| Crystal | Space group | Case | Method | Remark | Result | measured |
|---|---|---|---|---|---|---|
| RhW3 | Immm, no. 71 | on the lattice of W3Ag | hybrid DFT (HSE06) | - | density of states within about 0.2 eV of the Fermi level 0.743 states/eV per atom; mean Fermi velocity 3.967 10⁵ m/s | - |
| cubic GaN | - | at 4 GPa | HSEsol | - | calculated band gap 3.29 eV | GaN (zincblende, F-43m) at ambient pressure: band gap 3.3 eV (0 K) |
| Hg2Cd3Se5 | I-4m2, no. 119 | -2% uniaxial strain along [100] | Stillinger-Weber (force field) | without LO-TO splitting | highest zone-center phonon frequency 257 cm-1 | - |
| Ni2TiZrGe4 | P4mm, no. 99 | at 15 GPa | DFT (LDA) | - | volume 13.3 Å³/atom | - |
| cubic perovskite NbBaO3 | Pm-3m, no. 221 | - | hybrid DFT (HSE06) | - | lowest optical phonon at the zone centre (negative if imaginary) 134.2 cm⁻¹ | - |
| Al5NP3As | R3m, no. 160 | on the lattice of Ga5NP3As | revM06 | - | calculated smallest direct gap 2.209 eV | - |
| La4Mg6CaBa | I4/mmm, no. 139 | - | MS0 | - | density of states within about 0.4 eV of the Fermi level 0.907 states/eV per atom | - |
| 211 MAX phase AlTa2C | - | -1.2% biaxial strain in the (10-10) plane | hybrid DFT (HSE06) | - | density of states within about 0.2 eV of the Fermi level 0.281 states/eV per atom; energy relative to the unstrained cell 5.168 meV/atom; mean in-plane stress, positive in tension -4.973 GPa | - |
| NdCsS2 | P63/mmc, no. 194 | +3% biaxial strain in the (0001) plane | CHGNet 0.3.0 (machine-learned potential) | - | volume 32.7 Å³/atom | - |
| NbSrNO2 | P4mm, no. 99 | - | DD-RSH-CAM | - | calculated band gap 4.03 eV | NbSrNO2 (phase not stated): band gap 1.8 eV |
| SnInAu | P63mc, no. 186 | - | DFT-PBEsol | - | resistivity times mean free path, ρλ (along c) 12.32 10⁻¹⁶ Ω m² | - |
| Li4RbCsCl6 | C2/m, no. 12 | - | TPSS | - | calculated band gap 5.63 eV | - |